First-principles data

HSE06 gives trigonal ordered Mg<sub>0.25</sub>Cd<sub>0.75</sub>Se<sub>0.75</sub>Te<sub>0.25</sub>(11-20) (space group P3m1) (6.5 Å film) a mean nearest-neighbour (NN) spacing of 2.608 Å, a film thickness measured between the outermost atomic centers of 5.088 Å and a min. internuclear distance of 2.509 Å.
r²SCAN gives a neutral Ca vacancy in SrCaZn2Si2 (space group P-3m1) (24-atom cell) an average outward relaxation of the first-neighbor shell around the defect of -0.036 Å and a largest host-atom relaxation distance of 0.110 Å.
r2SCAN+D3(BJ) predicts that monoclinic ScSbO<sub>4</sub>(001) (space group P2<sub>1</sub>/c) (10.5 Å film) has a valence band maximum below the vacuum level of 7.13 eV.
r²SCAN predicts that a (010) film of W4B3 (about 8 Å thick, with Cr for the outermost W) (remark: doubtful) has a work function of 4.53 eV.
DD-r2SCANH predicts that Sn<sub>Pb</sub> (site 1 of 2) in monoclinic ordered Sr<sub>0.5</sub>Ca<sub>0.5</sub>PbTe<sub>2</sub> (space group P2/m) (1 in 8) has a theoretical maximum gap around the Fermi energy of 2.271 eV and a theoretical electronic gap between occupied and empty levels of 2.271 eV.
r²SCAN gives V<sub>Ag</sub><sup>0</sup> in triclinic TiAgF<sub>6</sub> (space group P-1) (32-atom cell) a total magnetization of the cell of 1 μ_B and a largest atomic spin magnetic moment of 0.318 μ_B.
PBEsol gives monoclinic Rb<sub>2</sub>CaSn<sub>2</sub>Se<sub>4</sub>(010) (space group C2/m) (6.2 Å film) (remark: doubtful: the cell's symmetry or starting geometry may have kept it from a lower structure) an E<sub>vac</sub> − E<sub>CBM</sub> of 2.86 eV.
r²SCAN predicts that Ba<sub>Ca</sub> in monoclinic ordered Sr<sub>0.5</sub>Ca<sub>0.5</sub>O<sub>2</sub> (space group C2) (1 in 9) has a theoretical maximum gap around the Fermi energy of 3.626 eV and a theoretical electronic gap between occupied and empty levels of 3.626 eV.